Computed values

Within WC, 2H-SiC (P63mc) (-1.5% uniaxial strain along [0001]) is found to have a wavenumber of the lowest-lying optical phonon at the Brillouin zone centre (negative if imaginary) of 253.1 cm^-1. Within MACE-MPA-0 (machine-learned potential), TiPtP₂Cl₂ (#10) is found to have a wavenumber of the lowest-lying optical phonon at the Brillouin zone centre (negative if imaginary) of -159.4 cm^-1. Experiment gives unstrained La2O3 (P-3m1) an electronic permittivity of 4 (from refractive index squared) and a refractive index of 2.03 (at 589 nm, only one index listed). Within PBEsol, A-type La₂O₃ (+1.5% biaxial strain in the (10-10) plane, other dimensions held) is found to have a wavenumber of the lowest-lying optical phonon at the Brillouin zone centre (negative if imaginary) of 98.86 cm^-1, a one-third of the trace of the high-frequency dielectric tensor of 4.833 and a direction-averaged n(0) of 2.198. fluorite-type LaH₂ (#225) (-0.75% uniaxial strain along [001]) was studied in PET-OMAD-S (machine-learned potential), where its wavenumber of the lowest-lying optical phonon at the Brillouin zone centre (negative if imaginary) equals 571.2 cm^-1. Within PET-MAD-S 1.6 (machine-learned potential), a sheet of TeMoO₆ (on the lattice of WMoO6) is found to have a wavenumber of the lowest-lying optical phonon at the Brillouin zone centre (negative if imaginary) of 74.39 cm^-1. Within SevenNet-0 (machine-learned potential), ordered InAl₀.₅Ga₀.₅S₃ (#187) is found to have a wavenumber of the lowest-lying optical phonon at the Brillouin zone centre (negative if imaginary) of -66.16 cm^-1. ordered Sn₀.₅Ge₀.₅O₂ (#65) (-1.2% uniaxial strain along [010]) was studied in r²SCAN, where its wavenumber of the lowest-lying optical phonon at the Brillouin zone centre (negative if imaginary) equals 129.5 cm^-1. Ag₆InPb (#123) was studied in PET-OMAD-S (machine-learned potential), where its wavenumber of the lowest-lying optical phonon at the Brillouin zone centre (negative if imaginary) equals 50.20 cm^-1. Within SevenNet-0 (machine-learned potential), KAlHf₂O₆ (#123) is found to have a wavenumber of the lowest-lying optical phonon at the Brillouin zone centre (negative if imaginary) of -332.1 cm^-1. ordered SnS₁.₂₅Se₀.₇₅ (#8) was studied in PET-MAD-S 1.6 (machine-learned potential), where its wavenumber of the lowest-lying optical phonon at the Brillouin zone centre (negative if imaginary) equals 57.90 cm^-1. MgSiCSe (#160) was studied in LDA, where its wavenumber of the lowest-lying optical phonon at the Brillouin zone centre (negative if imaginary) equals 115.1 cm^-1. PtAgCu₂ (#123) was studied in EAM (force field) (remark: doubtful: it relaxed to a cell whose proportions differ from the given one's by over 8%), where its wavenumber of the lowest-lying optical phonon at the Brillouin zone centre (negative if imaginary) equals -52.60 cm^-1. NbOs2Al (Fm-3m) was studied in MACE-MPA-0 (machine-learned potential), where its wavenumber of the lowest-lying optical phonon at the Brillouin zone centre (negative if imaginary) equals 186.3 cm^-1. ordered InP₀.₅As₀.₅ (#115) was studied in rSCAN, where its wavenumber of the lowest-lying optical phonon at the Brillouin zone centre (negative if imaginary) equals 56.68 cm^-1. TiSe₂ (#137) (at 8 GPa) was studied in LDA, where its wavenumber of the lowest-lying optical phonon at the Brillouin zone centre (negative if imaginary) equals -61.53 cm^-1. Within SevenNet-0+D3(BJ) (machine-learned potential), ordered InP₀.₂₅Sb₀.₇₅ (#115) is found to have a wavenumber of the lowest-lying optical phonon at the Brillouin zone centre (negative if imaginary) of 34.16 cm^-1. L12 Pt3In (Pm-3m) was studied in PET-MAD-S 1.6 (machine-learned potential), where its wavenumber of the lowest-lying optical phonon at the Brillouin zone centre (negative if imaginary) equals 103.6 cm^-1. BAlP₂ (#115) (+4.5% shear strain between [110] and [001]) was studied in PBEsol, where its wavenumber of the lowest-lying optical phonon at the Brillouin zone centre (negative if imaginary) equals 177.6 cm^-1. Within PET-OMat-S (machine-learned potential), Cu3Au-type PtNi₃ is found to have a wavenumber of the lowest-lying optical phonon at the Brillouin zone centre (negative if imaginary) of 152.8 cm^-1. MoSSe (#187) was studied in PET-OMAD-S+D3(BJ) (machine-learned potential), where its wavenumber of the lowest-lying optical phonon at the Brillouin zone centre (negative if imaginary) equals 37.24 cm^-1. GaAl₂As₃ (#44) was studied in LDA, where its wavenumber of the lowest-lying optical phonon at the Brillouin zone centre (negative if imaginary) equals 82.48 cm^-1. Within PET-OMat-S (machine-learned potential), ordered GaSb₀.₅PAs₀.₅ (#44) is found to have a wavenumber of the lowest-lying optical phonon at the Brillouin zone centre (negative if imaginary) of 61.13 cm^-1. Within GFN1-xTB (tight binding), a sheet of W2Se3S (+1% biaxial strain in its plane) is found to have a wavenumber of the lowest-lying optical phonon at the Brillouin zone centre (negative if imaginary) of 88.08 cm^-1. B2NP (P-4m2) was studied in PBEsol, where its wavenumber of the lowest-lying optical phonon at the Brillouin zone centre (negative if imaginary) equals 401.6 cm^-1. Within PBE, a sheet of WReO₆ (+1.2% biaxial strain in its plane) is found to have a wavenumber of the lowest-lying optical phonon at the Brillouin zone centre (negative if imaginary) of 47.36 cm^-1. Cs3NbO8 (I-42m) was studied in MACE-MPA-0 (machine-learned potential), where its wavenumber of the lowest-lying optical phonon at the Brillouin zone centre (negative if imaginary) equals 49.50 cm^-1. Within LDA, BN (#187) (-1% uniaxial strain along [11-20]) is found to have a wavenumber of the lowest-lying optical phonon at the Brillouin zone centre (negative if imaginary) of 65.69 cm^-1. Within PET-OMat-S (machine-learned potential), Sc₃HfCu₈ (#160) is found to have a wavenumber of the lowest-lying optical phonon at the Brillouin zone centre (negative if imaginary) of 50.17 cm^-1. Within PET-OMat-S (machine-learned potential), Sc₂FeSe₄ (#227) is found to have a wavenumber of the lowest-lying optical phonon at the Brillouin zone centre (negative if imaginary) of 58.19 cm^-1. PdAuSb (#129) was studied in MACE-MPA-0 (machine-learned potential), where its wavenumber of the lowest-lying optical phonon at the Brillouin zone centre (negative if imaginary) equals -28.84 cm^-1. Within PET-OMat-S (machine-learned potential), WCo2 (P-3m1) is found to have a wavenumber of the lowest-lying optical phonon at the Brillouin zone centre (negative if imaginary) of 73.04 cm^-1. Within SevenNet-l3i5 (machine-learned potential), chalcopyrite LiInTe₂ (+1.5% biaxial strain in the (001) plane) is found to have a wavenumber of the lowest-lying optical phonon at the Brillouin zone centre (negative if imaginary) of 39.78 cm^-1.